Formula & System & Method & Remark & Energy per atom relative to the bulk metal [eV] & Binding energy per atom against free atoms (positive if bound) [eV] \\
\hline
Ti_6/SiO₂(101) (α-cristobalite, 2.4 OSiMe3 nm⁻², 2.4 OH nm⁻²) & best structure from the search, no reaction with the substrate & r²SCAN+rVV10 & this method missed its lab check; may include a change of the surface itself; an atom lies within the surface; a much lower form may have been missed; rests on an intact structure that is metastable against reacting with the surface; the program warned about an electronic state; the flat form may be barely stable, or a saddle; the heaped form may be barely stable, or a saddle; the flat form isn't level & 2.34 & 2.54 \\